{"formula": "Hf3ZrRh2", "sg": "P4/mmm", "case": "(110) surface, 6.9 Å film", "xc": "r2SCAN", "E_surf [J m-2]": 1.73}
{"formula": "SrMgIn3", "sg": "I-4m2", "case": "(100) surface, 7.0 Å film", "xc": "WC", "E_surf [J m-2]": 0.84}
{"formula": "IrY₃(100) surface", "sg": "Pnma, no. 62", "case": "10.7 Å thin film", "xc": "TM", "remark": "doubtful: it includes the strain energy of another functional's geometry", "E_surf [J m-2]": 1.49}
{"formula": "Ga₂HfMo₂(101) surface", "sg": "P4/mbm, no. 127", "case": "10.6 Å thin film", "xc": "optB88-vdW", "remark": "doubtful: it includes the strain energy of another functional's geometry", "E_surf [J m-2]": 2.30}
{"formula": "SFRO(100) surface", "sg": "I4/m, no. 87", "case": "5.5 Å thin film", "xc": "r2SCAN", "E_surf [J m-2]": 1.10}
{"formula": "Ti4InBiN2", "sg": "P-6m2", "case": "(11-20) surface, 8.0 Å film", "xc": "N12", "remark": "doubtful: it includes the strain energy of another functional's geometry", "E_surf [J m-2]": 1.53}
{"formula": "Al₃Cu₃Ni(112̄0) surface", "sg": "R3m, no. 160", "case": "4.0 Å thin film", "xc": "HSE06", "remark": "doubtful: it includes the strain energy of another functional's geometry", "E_surf [J m-2]": 1.52}
{"formula": "AgAl₄Cu₂(100) surface", "sg": "I4mm, no. 107", "case": "6.9 Å thin film", "xc": "r2SCAN", "remark": "doubtful: it includes the strain energy of another functional's geometry", "E_surf [J m-2]": 1.20}
{"formula": "NiSiZr(001) surface", "sg": "I4/mmm, no. 139", "case": "12.9 Å thin film", "xc": "PET-OMat-S (machine-learned potential)", "E_surf [J m-2]": 1.51}
{"formula": "Al₃RhRu₂(110) surface", "sg": "P4/mmm, no. 123", "case": "6.3 Å thin film", "xc": "r2SCAN", "E_surf [J m-2]": 2.37}
{"formula": "NbW(001) surface", "sg": "P4/nmm, no. 129", "case": "6.5 Å thin film", "xc": "TM", "remark": "doubtful: it includes the strain energy of another functional's geometry", "E_surf [J m-2]": 3.42}
{"formula": "LaNi3Si2", "sg": "P63/mmc", "case": "(10-10) surface, 10.2 Å film", "xc": "r2SCAN", "E_surf [J m-2]": 1.96}
{"formula": "CrZn4", "sg": "I4/m", "case": "(110) surface, 8.4 Å film", "xc": "r2SCAN", "E_surf [J m-2]": 1.04}
{"formula": "PdRh₂Ru(112̄0) surface", "sg": "R3̄m, no. 166", "case": "6.7 Å thin film", "xc": "PET-OMat-S (machine-learned potential)", "E_surf [J m-2]": 2.23}
{"formula": "Br₂Cl₂Cs₂Pb(001) surface", "sg": "I4/mmm, no. 139", "case": "8.9 Å thin film", "xc": "r2SCAN+SOC", "remark": "doubtful: it includes the strain energy of another functional's geometry", "E_surf [J m-2]": 0.09}
{"formula": "C₂UW(001) surface", "sg": "Pnma, no. 62", "case": "5.5 Å thin film", "xc": "HSE06", "remark": "doubtful: it includes the strain energy of another functional's geometry", "E_surf [J m-2]": 3.33}
{"formula": "Fe₂Ni₆Pd(001) surface", "sg": "C2/m, no. 12", "case": "14.3 Å thin film", "xc": "LDA", "remark": "doubtful: it includes the strain energy of another functional's geometry", "E_surf [J m-2]": 3.45}
{"formula": "RuV₂(112̄0) surface", "sg": "P3̄m1, no. 164", "case": "8.4 Å thin film", "xc": "PBEsol", "E_surf [J m-2]": 3.09}
{"formula": "TiTa4Mn5", "sg": "P4/mmm", "case": "(110) surface, 6.4 Å film", "xc": "PET-OMat-S (machine-learned potential)", "E_surf [J m-2]": 2.67}
{"formula": "AlSb₂Ti₅(101) surface", "sg": "I4/mcm, no. 140", "case": "4.6 Å thin film", "xc": "PBEsol", "E_surf [J m-2]": 1.67}
{"formula": "Ge₃Zr(001) surface", "sg": "Cmcm, no. 63", "case": "5.7 Å thin film", "xc": "PET-OMat-S (machine-learned potential)", "E_surf [J m-2]": 1.03}
{"formula": "AuPtRhTi(100) surface", "sg": "I4̄m2, no. 119", "case": "11.9 Å thin film", "xc": "PBEsol", "E_surf [J m-2]": 2.31}
{"formula": "ScHf3Pt2", "sg": "Pmc21", "case": "(010) surface, 8.1 Å film", "xc": "PET-OMat-S (machine-learned potential)", "E_surf [J m-2]": 1.71}
{"formula": "cadmium diarsenide(100) surface", "sg": "P2₁/c, no. 14", "case": "9.6 Å thin film", "xc": "LDA", "remark": "doubtful: it includes the strain energy of another functional's geometry", "E_surf [J m-2]": 0.41}
{"formula": "GeSeSnTe(010) surface", "sg": "R3m, no. 160", "case": "10.4 Å thin film", "xc": "r2SCAN", "remark": "doubtful: it includes the strain energy of another functional's geometry", "E_surf [J m-2]": 0.29}
{"formula": "CaCu₂La₂O₆(101) surface", "sg": "I4/mmm, no. 139", "case": "3.7 Å thin film", "xc": "PBEsol", "E_surf [J m-2]": 0.99}
{"formula": "BaYPt2P2", "sg": "P-3m1", "case": "(11-20) surface, 4.1 Å film", "xc": "r2SCAN+D3(BJ)-ATM+SOC", "E_surf [J m-2]": 1.24}
{"formula": "orthorhombic antiperovskite OSiSr₃(100) surface", "case": "10.6 Å thin film", "xc": "PBEsol", "E_surf [J m-2]": 0.63}
{"formula": "Sc3Co2Pd", "sg": "P4/mmm", "case": "(110) surface, 4.4 Å film", "xc": "BEEF-vdW", "remark": "doubtful: it includes the strain energy of another functional's geometry", "E_surf [J m-2]": 1.46}
{"formula": "Ag₄Sr(100) surface", "sg": "I4/mmm, no. 139", "case": "6.4 Å thin film", "xc": "HISS+SOC", "remark": "doubtful: it includes the strain energy of another functional's geometry", "E_surf [J m-2]": 0.69}
{"formula": "PdV₅(100) surface", "sg": "C2/m, no. 12", "case": "4.4 Å thin film", "xc": "MEAM (force field)", "E_surf [J m-2]": 2.66}
{"formula": "BRu₃(110) surface", "sg": "Cmcm, no. 63", "case": "5.3 Å thin film", "xc": "PBEsol", "E_surf [J m-2]": 3.73}